crystal & symmetry & method & real permittivity ε′ at 633 nm & imaginary part of the relative permittivity at 633 nm \\
\hline
triclinic Zn5Cu2Ir2 & P-1 & r2SCAN & -0.70 & 23 \\
α-elemental cerium & Fm-3m & r2SCAN & -15 & 45 \\
orthorhombic Zn2Au3Cu3 & Immm & r2SCAN & -16 & 5.1 \\
hexagonal SnZnCa & P63/mmc & r2SCAN & 14 & 32 \\